Simulation summary

crystal; space group; case; functional; remark; result
HfNbP2; R3m, #160; -; MACE-MPA-0 (machine-learned potential); -; "Voigt–Reuss–Hill shear modulus 75.28 GPa; isotropic Young's modulus in the Voigt–Reuss–Hill (VRH) scheme 188.5 GPa; c11 210.8 GPa; c12 47.25 GPa; c13 105.5 GPa; c33 215.8 GPa"
HfPd; P4/nmm; -; r²SCAN+rVV10; -; cell volume per atom 17.9 A^3/atom
Al2HfN; Immm, #71; -; WC; doubtful: it includes the strain energy of another functional's geometry; formation energy -0.71 eV atom⁻¹
Ca2Ta2O7; P-1; on the lattice of Ca2V2O7; r2SCAN; -; "lowest optical phonon frequency at Γ (imaginary shown as negative) 50.02 cm^-1; mean high-frequency relative permittivity 3.534; zero-frequency electronic refractive index (directional average) 1.880"
Ag2CdGeS4; I-4, #82; biaxial ε_∥ = +0.75%, (001) plane; HSE06; without LO-TO splitting; top zone-centre optical mode 376 cm^-1
ordered CdCu2S1.5Se1.5; P3m1, #156; -; PET-MAD-S 1.6 (machine-learned potential); -; "Voigt–Reuss–Hill shear modulus 13.54 GPa; isotropic Young's modulus in the Voigt–Reuss–Hill (VRH) scheme 38.08 GPa; c11 79.94 GPa; c12 59.54 GPa; c13 56.17 GPa; c33 113.5 GPa"
ordered Ga0.5Al0.5P; P-4m2, #115; (001) biaxial strain, ε_∥ = +1%, ε_⊥ = 0; r2SCAN; -; "energy difference ΔE with respect to the unstrained lattice 2.428 meV atom⁻¹; average in-plane stress (tensile positive) 1.980 GPa"
Cu3VSe3Te; R3m, #160; -; LDA+U; doubtful; static dielectric constant κ 9.1